Calculated properties

With r2SCAN+rVV10, we obtain for perovskite SrZrO3 with 1 Zr replaced by Ga and 1 O by F in a supercell of 8 formula units (minimum-energy configuration among those sampled, fully optimized, P1 symmetry, a ≤ b ≤ c in pseudocubic notation) (remark: not checked against measurements; includes local shifts around the defects) a polar displacement parallel to a averaged over zirconium sites of 0.001 Å, a mean polar off-centring of zirconium along the b axis of 0.006 Å and a c component of the average Zr polar displacement of 0.024 Å. With PBEsol, we obtain for perovskite BaZrO3 with 1 Ba replaced by La and 1 O by N in a supercell of 8 formula units (minimum-energy configuration among those sampled, fully optimized, P1 symmetry, a ≤ b ≤ c in pseudocubic notation) (remark: not checked against measurements; functionals disagree on whether it's polar; includes local shifts around the defects) a polar displacement parallel to a averaged over zirconium sites of 0.012 Å, a mean polar off-centring of zirconium along the b axis of 0.024 Å and a c component of the average Zr polar displacement of 0.001 Å. With PBEsol, we obtain for In-substituted BaZrO3 perovskite (2 In replacing Zr, 1 O vacancy, 8-f.u. cell) (lowest-energy ordering among those sampled, stress-free, SG Pmm2, pseudocubic lattice parameters ordered a ≤ b ≤ c) (remark: not checked against measurements; includes local shifts around the defects) a polar displacement parallel to a averaged over zirconium sites of 0.022 Å, a mean polar off-centring of zirconium along the b axis of 0.000 Å and a c component of the average Zr polar displacement of 0.000 Å. With r2SCAN+rVV10, we obtain for perovskite SrZrO3 with 1 Bi and 1 K co-substituted on the Sr site in 8 formula units (minimum-energy configuration among those sampled, fully optimized, P1 symmetry, a ≤ b ≤ c in pseudocubic notation) (remark: not checked against measurements; functionals give different space groups; includes local shifts around the defects) a polar displacement parallel to a averaged over zirconium sites of 0.024 Å, a mean polar off-centring of zirconium along the b axis of 0.026 Å and a c component of the average Zr polar displacement of 0.019 Å.